Simulation summary

## clean (100) facet of TiN, ordered monolayer of the thiol C11H22S (R-SH → RS* + ½ H2, R = undec-10-enyl), molecular coverage 3.74 nm⁻², 1 per periodic cell
optB88-vdW on rev-vdW-DF2 geometries results
remark: not checked against measurements
energy of reaction per attached molecule starting from the unfunctionalised substrate and the gas (negative if downhill): -2.38 eV

## bare tetragonal SrTiO3(001), SrO-ended, ordered monolayer of C6H6O (R-OH → RO* + H*, R = phenyl, H* on a surface anion), molecular coverage 4.95 nm⁻², 3 per periodic cell
r2SCAN+rVV10 on rev-vdW-DF2 geometries results
remark: not checked against measurements
energy of reaction per attached molecule starting from the unfunctionalised substrate and the gas (negative if downhill): -1.79 eV

## clean Ta(110), ordered monolayer of the sulfonic acid C4H10O3S (R-SO3H → RSO3* + ½ H2, R = butyl), molecular coverage 4.35 nm⁻², 1 per periodic cell
optB88-vdW on rev-vdW-DF2 geometries results
remark: not checked against measurements
energy of reaction per attached molecule starting from the unfunctionalised substrate and the gas (negative if downhill): -2.99 eV

## clean rutile SnO2(110) slab, ordered monolayer of the sulfonic acid C12H26O3S (R-SO3H → RSO3* + H*, R = dodecyl, H* on a surface anion), molecular coverage 4.66 nm⁻², 2 per periodic cell
optB88-vdW on rev-vdW-DF2 geometries results
remark: not checked against measurements; sensitive to the slab's thickness; not every molecule is bonded to the surface
energy of reaction per attached molecule starting from the unfunctionalised substrate and the gas (negative if downhill): -3.54 eV

## clean rutile GeO2(110) slab, ordered monolayer of the thiol C4H10S (R-SH → RS* + H*, R = butyl, H* on a surface anion), molecular coverage 4.2 nm⁻², 3 per periodic cell
r2SCAN+rVV10 on rev-vdW-DF2 geometries results
remark: not checked against measurements; sensitive to the slab's thickness; not every molecule is bonded to the surface; protons moved, so the layer isn't quite the equation's product
energy of reaction per attached molecule starting from the unfunctionalised substrate and the gas (negative if downhill): -1.48 eV

## clean Al(111), ordered monolayer of the carboxylic acid C13H23F3O2 (R-COOH → RCOO* + ½ H2, R = 12,12,12-trifluorododecyl), molecular coverage 4.84 nm⁻², 1 per periodic cell
optB88-vdW on rev-vdW-DF2 geometries results
remark: not checked against measurements; a thicker slab binds a little more weakly
energy of reaction per attached molecule starting from the unfunctionalised substrate and the gas (negative if downhill): -3.30 eV

## clean (10-10) facet of GaN, ordered monolayer of the amine C12H27N (R-NH2 → RNH2*, R = dodecyl), molecular coverage 3.04 nm⁻², 1 per periodic cell
BEEF-vdW on rev-vdW-DF2 geometries results
remark: not checked against measurements; protons moved, so the layer isn't quite the equation's product
energy of reaction per attached molecule starting from the unfunctionalised substrate and the gas (negative if downhill): -2.54 eV

## bare TiC(100), ordered monolayer of the carboxylic acid C5H10O2 (R-COOH → RCOO* + ½ H2, R = butyl), 3.57 molecules per nm², 1 per cell
BEEF-vdW on rev-vdW-DF2 geometries results
remark: not checked against measurements
energy of reaction per attached molecule starting from the unfunctionalised substrate and the gas (negative if downhill): -1.04 eV
bare-surface work function Φ0: 4.65 eV